{"compound": "gas-phase ion-pair formation e⁻ + BCl2(dmp) → BCl(dmp)⁺ + Cl⁻ + e⁻", "system": "dmp: 3-dimethylaminopropyl", "method": "PBE0-D3(BJ)//ωB97X-D3(BJ)", "remark": "not checked against measurements", "thermochemical threshold energy at 0 K [eV]": 6.10}
{"compound": "ligand-transfer intermediate in the gas-phase reaction RhCl(CO)2 + Al(CH3)3 → Rh(CH3)(CO)2 + Al(CH3)2Cl", "system": "singlet, both breaking and forming bonds present", "method": "ωB97X-D3(BJ)", "Rh-Cl distance (bond that the reaction breaks) [Å]": 2.40, "Rh-Cl Mayer bond order (bond that the reaction breaks)": 0.52, "Al-C distance (bond that the reaction breaks) [Å]": 2.20, "Al-C Mayer bond order (bond that the reaction breaks)": 0.48, "Rh-C distance (bond that the reaction forms) [Å]": 2.19, "Rh-C Mayer bond order (bond that the reaction forms)": 0.58}